First-principles data

Compound  Symmetry  Case  Theory  Remark  Result
V2Al  Cmcm  -  DFT-r2SCAN  doubtful: two programs disagree under PBEsol  reflectance at 589 nm 55.48 %; extinction coefficient at 589 nm 3.344
Cu3BiSe4  I-42m  -  DFT-r2SCAN  -  reflectance at 589 nm 23.29 %; refractive index at 589 nm 2.618; extinction coefficient at 589 nm 0.750; refractive index at 193 nm 2.118; extinction coefficient at 193 nm 2.181
CoCrF6  R-3  -  DFT-r2SCAN  -  reflectance at 589 nm 6.956 %; refractive index at 589 nm 1.710; extinction coefficient at 589 nm 0.082; refractive index at 193 nm 1.736; extinction coefficient at 193 nm 0.629
WRuCu  I4mm  -  OFR2  -  reflectance at 589 nm 54.63 %; refractive index at 589 nm 4.285; extinction coefficient at 589 nm 3.138; refractive index at 193 nm 1.284; extinction coefficient at 193 nm 2.861
Pt3AgGa2  P4/mmm  -  DFT-r2SCAN  -  reflectance at 589 nm 51.19 %; refractive index at 589 nm 2.744; extinction coefficient at 589 nm 2.910; refractive index at 193 nm 2.117; extinction coefficient at 193 nm 1.635
YPtPO  P4/nmm  on the lattice of LaPtPO  DFT-PBEsol  -  reflectance at 589 nm 26.40 %; refractive index at 589 nm 3.054; extinction coefficient at 589 nm 0.403; refractive index at 193 nm 2.137; extinction coefficient at 193 nm 1.486
CrSeSO8  Cm  -  r2SCAN+D3(BJ)  -  reflectance at 589 nm 9.992 %; refractive index at 589 nm 1.915; extinction coefficient at 589 nm 0.112; refractive index at 193 nm 1.562; extinction coefficient at 193 nm 0.762
CdGeSe  P3m1  -  DFT (LDA)  -  reflectance at 589 nm 70.42 %; refractive index at 589 nm 2.845; extinction coefficient at 589 nm 4.867; refractive index at 193 nm 0.961; extinction coefficient at 193 nm 1.895; lowest optical phonon at the zone centre (negative if imaginary) 95.34 cm⁻¹
Ga2B2N3As  P3m1  under an applied pressure of 6 GPa  rev-vdW-DF2  -  reflectance at 589 nm 59.23 %; refractive index at 589 nm 1.359; extinction coefficient at 589 nm 2.787; refractive index at 193 nm 1.310; extinction coefficient at 193 nm 1.687
PdHg2Zn2  R-3m  -  DFT-PBEsol  -  reflectance at 589 nm 60.31 %; refractive index at 589 nm 2.500; extinction coefficient at 589 nm 3.598
In2ZnSiO4  C2/m  biaxially strained by +4.5% in the (001) plane  DFT-PBEsol  -  reflectance at 589 nm 48.81 %; refractive index at 589 nm 2.525; extinction coefficient at 589 nm 2.703; refractive index at 193 nm 1.547; extinction coefficient at 193 nm 0.900
Co4Rh5Zn  P4/mmm  -  DFT-PBEsol  -  reflectance at 589 nm 74.01 %; refractive index at 589 nm 2.623; extinction coefficient at 589 nm 5.220; refractive index at 193 nm 1.082; extinction coefficient at 193 nm 1.919
Nb8Ta3AlMo4  Pm-3m  -  BEEF-vdW  -  reflectance at 589 nm 59.42 %; refractive index at 589 nm 3.130; extinction coefficient at 589 nm 3.714; refractive index at 193 nm 0.869; extinction coefficient at 193 nm 2.671
MgTaRu2  Fm-3m  -  DFT (LDA)  -  reflectance at 589 nm 52.33 %; refractive index at 589 nm 3.972; extinction coefficient at 589 nm 2.934; refractive index at 193 nm 1.047; extinction coefficient at 193 nm 2.617
VAg8  I4/mmm  in the unit cell of VPt8  DFT-PBEsol  -  reflectance at 589 nm 72.15 %; refractive index at 589 nm 1.992; extinction coefficient at 589 nm 4.433; refractive index at 193 nm 1.115; extinction coefficient at 193 nm 1.717
MnNiZn6  I4/mmm  under an applied pressure of 12 GPa  DFT-r2SCAN  -  reflectance at 589 nm 58.64 %; refractive index at 589 nm 1.992; extinction coefficient at 589 nm 3.211; refractive index at 193 nm 1.023; extinction coefficient at 193 nm 2.308